| Crystal | Method | Shortest distance across [Å] | Interface dipole [eV] |
|---|---|---|---|
| MgAg(110)/VFeSb(110) interface | r2SCAN+rVV10 | 2.67 | -0.0201 |
| TiSi$_2$(010) [Fddd]/SnWO$_4$(010) interface | r2SCAN+rVV10 | 1.65 | 0.661 |